Simulation summary

Br4 Cl2 Cs1 Li1 Te1 [C2, monoclinic] | GW (G0W0 from r²SCAN) | calculated band gap Eg 4.56 eV
Pt5TiGe3 [Amm2] | r²SCAN | ρ_calc 14.31 g cm⁻³ | mean nearest-neighbour (NN) spacing 2.554 angstrom | unit-cell edge length a 3.381 angstrom | b 12.34 angstrom | unit-cell parameter c 6.904 angstrom | average nearest-neighbor distance at the 12-coordinate Ti site 2.797 angstrom
Hg4 S1 Se3 [P3m1, trigonal] | GGA-PBEsol | ρ_calc 7.899 g cm⁻³ | mean nearest-neighbour (NN) spacing 2.618 angstrom | unit-cell edge length a 4.299 angstrom | unit-cell parameter c 14.07 angstrom | average nearest-neighbor distance at the 4-coordinate Hg site 2.635 angstrom
Ni2AgCu2 [I4mm] | SCAN+rVV10 | total magnetic moment per atom 0.26 Bohr magnetons per atom
magnesium oxide (MgO) [R3m, rhombohedral] | GGA-PBEsol | reciprocal of the direction-averaged inverse hole effective mass 1.064 mₑ | median optical excitation energy 9.057 eV
Pt-Mn-Fe compound Pt6Mn5Fe [C2/m, monoclinic] | MACE-MPA-0 (machine-learned potential) | GH 64.08 GPa | aggregate Young's modulus Y (VRH) 169.6 GPa | Poisson's ratio from the Hill-averaged bulk and shear moduli 0.323 | polycrystalline P-wave velocity 4.190 km/s | polycrystalline transverse sound velocity 2.142 km/s | Debye temperature derived from elastic moduli 290.5 K
magnesium manganese telluride (MgMn5Te6) [P3m1, trigonal] | GGA-PBEsol | average volume per atom 31.1 Å³ per atom
cubic KTaO3, initial space group: Pm-3m | HSE | Poisson's ratio from the Hill-averaged bulk and shear moduli 0.234 | polycrystalline P-wave velocity 7.522 km/s | polycrystalline transverse sound velocity 4.431 km/s | Debye temperature derived from elastic moduli 626.9 K; vs measured: Poisson's ratio = 0.27, Debye temperature = 311 K (single crystal)
LiNiC2O6 [R-3] | rMS-RPBEl (remark: doubtful: it includes the strain energy of another functional's geometry) | formation enthalpy -1.21 eV atom⁻¹
K3AlF6 [Fm-3m], -2% biaxial strain in the (001) plane | SevenNet-l3i5 (machine-learned potential) | energy difference ΔE with respect to the unstrained lattice 4.186 meV atom⁻¹ | mean in-plane normal stress in the tension-positive convention -2.152 GPa
Ni2BiSbAs2 [P21], on the lattice of Pt2BiSbAs2 | r²SCAN | mean nearest-neighbour (NN) spacing 2.571 angstrom | average nearest-neighbor distance at the 6-coordinate Ni site 2.626 angstrom
Sc-Rh-Co-Ga compound Sc2RhCoGa4 [Amm2, orthorhombic] | MACE-MPA-0 (machine-learned potential) (remark: without LO-TO splitting) | highest optical phonon frequency at Γ 224 cm^-1
CrWN2 [R3m], spins up-up-down | r²SCAN-L | total magnetic moment per atom 0.19 Bohr magnetons per atom
IrCuN4 [Cmmm] | r²SCAN | ρ_calc 8.502 g cm⁻³ | mean nearest-neighbour (NN) spacing 1.895 angstrom | unit-cell edge length a 6.300 angstrom | b 6.314 angstrom | unit-cell parameter c 3.062 angstrom | average nearest-neighbor distance at the 3-coordinate N site 1.953 angstrom
Mg-Zn-Al compound Mg2ZnAl [P1, triclinic] | r²SCAN | calculated band gap Eg 0.00 eV
sodium scandium bismuth oxide (NaSc2BiO6) [R3, rhombohedral] | GGA-PBEsol (remark: without LO-TO splitting) | highest optical phonon frequency at Γ 646 cm^-1
Sr-Pd-Tl compound SrPdTl [P-62m, hexagonal] | GGA-PBEsol | bulk modulus B 58 GPa
sodium vanadium telluride (Na3VTe4) [I-43m, cubic] | PET-OMAD-S (machine-learned potential) (remark: without LO-TO splitting) | highest optical phonon frequency at Γ 287 cm^-1
Fe-Rh-Pt compound Fe2Rh5Pt [I4/mmm, tetragonal], under biaxial strain of -1.5% in the (001) plane | GGA-PBEsol | electronic DOS in a window of about ±0.2 eV centered on the Fermi energy 0.968 states/eV per atom | spin polarisation near the Fermi level 24.67 % | largest atomic spin magnetic moment 2.950 μB | energy difference ΔE with respect to the unstrained lattice 7.112 meV atom⁻¹ | mean in-plane normal stress in the tension-positive convention -5.852 GPa
molybdenum rhenium sulfide (MoReS4) [P-6m2, hexagonal] | revTPSS | total magnetic moment per atom 0.08 Bohr magnetons per atom
Sr-Ni-Sn compound Sr2Ni6Sn [C2/m, monoclinic], -0.5% uniaxial deformation along [100] | HSE03 | calculated band gap Eg 0.00 eV
Hf1 Li4 Na4 O8 Sn1 [P-1, triclinic] | HSE | calculated Eg (direct) 4.230 eV
Y5AgIn4 [P4/mmm] | PET-OMat-S (machine-learned potential) | bulk modulus B 58 GPa
gallium aluminum antimonide (Ga5Al2Sb7) [I-4m2, tetragonal], +2.4% uniaxial deformation along [001] | HSE | unit-cell edge length a 4.318 angstrom | unit-cell parameter c 43.98 angstrom | ρ_calc 5.082 g cm⁻³ | mean nearest-neighbour (NN) spacing 2.669 angstrom | minimum distance from Sb to its nearest neighbors 2.667 angstrom | longest Sb–neighbour distance in the first coordination sphere 2.678 angstrom